1. Nb<sub>3</sub>W (#123), (106) surface plane: DFT (r2SCAN) surface energy 2.5 J/m²
2. V<sub>4</sub>CAs<sub>3</sub> (#194), (10-11) surface plane: DFT (r2SCAN) surface energy 1.9 J/m²
3. Mn2Al9C5N (P3m1), (0001) surface: DFT (r2SCAN) (remark: perhaps lowered by a distortion) surface energy 1.0 J/m²
4. Hg<sub>3</sub>V<sub>2</sub>O<sub>6</sub> (#14), (10-4) surface plane: DFT (r2SCAN) surface energy 0.2 J/m²
5. Ag<sub>2</sub>S<sub>3</sub> (#43), (111) surface plane: r²SCAN+rVV10 surface energy 0.3 J/m²
6. In3BrCl3 (R3c), (10-14) surface: r²SCAN+rVV10 surface energy 0.1 J/m²
7. CaDy<sub>2</sub>Ta<sub>2</sub>WN<sub>6</sub> (#20), (001) surface plane: DFT (r2SCAN) (remark: may be polar) surface energy 2.2 J/m²
8. cesium stannate (Cs<sub>2</sub>SnO<sub>3</sub>) (#63), (110) surface plane: DFT (r2SCAN) surface energy 0.3 J/m²
9. Ti<sub>4</sub>SiN<sub>3</sub> (#194), (10-12) surface plane: DFT (r2SCAN) surface energy 1.9 J/m²
10. Mg<sub>2</sub>Pd<sub>2</sub>GeTe (#115), (001) surface plane: r²SCAN+rVV10 surface energy 0.9 J/m²
11. C40 niobium disilicide (#180), (11-22) surface plane: DFT (r2SCAN) surface energy 2.2 J/m²
12. PbIn8O8 (Fm-3m), (110) surface: DFT (r2SCAN) surface energy 0.4 J/m²